Calculated properties

Task: estimate the PET-OMAD-S (machine-learned potential) result for TiRuRhAl [F-43m].
Answer: longitudinal speed of sound in a polycrystal 6.521 km/s, transverse speed of sound in a polycrystal 3.708 km/s and elastic Debye temperature 513.8 K

Task: estimate the r2SCAN result for La2Fe2Si2C [C2/m, monoclinic].
Answer: density of states within about 0.4 eV of the Fermi level 0.487 states/eV per atom and highest zone-centre vibration of the computed cell 813.0 cm⁻¹

Q: What does PBEsol give for ordered Sn0.5Si3Ge2.5C [R3m, rhombohedral]?
A: The elastic constant C33 is 214.7 GPa, the elastic constant C44 is 52.79 GPa, the Poisson's ratio (Hill average) is 0.241, the Vickers hardness (empirical estimate) is 8.630 GPa, the longitudinal speed of sound in a polycrystal is 6.270 km/s and the transverse speed of sound in a polycrystal is 3.665 km/s.

Q: What does SCAN give for NaAlSnPbO6 [R3, rhombohedral]?
A: The formation energy is -1.97 eV per atom.